| Crystal | Space group | System | Theory | Remark | Result |
|---|---|---|---|---|---|
| bixbyite In2O3 | - | Zr–O defect pair (Zr_In–O_i), 0 charge state, spin-1/2, at the In site with 6 O neighbors at an average distance of 2.19 Å, near-C1 symmetry | PBEsol on HSE06 geometries | this charge is never the stable one | total indium spin population 0.00 electrons; total oxygen spin population 1.01 electrons; total zirconium spin population -0.02 electrons |
| zinc-blende InP | F-43m | N on P's site next to O on P's site, charge 0, spin 1/2, about Cs symmetry | r²SCAN on HSE06 geometries | - | total indium spin population 0.48 electrons; total nitrogen spin population 0.09 electrons; total oxygen spin population 0.08 electrons; total phosphorus spin population 0.35 electrons |